At the TASK level, a C dangling bond (backed by three Si) near the interface of nitrided SiO2 on 4H-SiC(11-20) (0.8 Å into the 4H-SiC from interface 1) (remark: one site in one model; the same calculation in HSE06 failed its lab check) shows an E_t − E_v (0/-1), 4H-SiC of 1.20 eV.
At the ωB97M-V/C-PCM//B3LYP-D4 with no outer waters level, the anation of [Ga(H2O)6]³⁺ by CN⁻ in aqueous medium to yield [Ga(CN)(H2O)5]²⁺ and H2O (ligand, in any protonation state: cyanide) (remark: the same calculation in ωB97M-V/SMD missed its lab check) shows a common logarithm of the equilibrium binding constant at 25 °C of 16.5.
At the ωB97M-V/SMD//B3LYP-D4 level, the first transition state in the aqueous cleavage of the Si-Si bond of SiH(OH)-SiH2 in the ring SiH(OH)(SiH2)4 (a cluster model of amorphous silicon) by OH⁻ (3 further explicit waters, etchant at 1 mol/L, direct path with no adduct; at this point: Si-O forms, Si-Si breaks and H transfer) shows a WBI(Si–Si_leaving) of 0.86, an IAO atomic charge at the Si centre of 0.80 e, an IAO partial charge of the leaving silicon atom of 0.08 e and a Wiberg bond index (WBI) for the incipient Si–O bond of 0.20.
According to harmonic transition-state theory on RPBE//rev-vdW-DF2, the reaction Ni(EtCp)* + H* → Ni* + EtCpH* on Al/Ni-terminated NiAl(110) (EtCpH: 1-ethylcyclopentadiene) (remark: only an estimate, as no saddle converged) has a lg(k_f/s⁻¹) at 200 °C, site-normalised, unit coverages of -12.6, a lg(k_f/s⁻¹) at 300 °C, site-normalised, unit coverages of -8.3, a lg(k_f/s⁻¹) at 400 °C, site-normalised, unit coverages of -5.2 and a log10 of the reverse rate constant in s⁻¹ at 300 °C, per site at unit coverages of 7.4.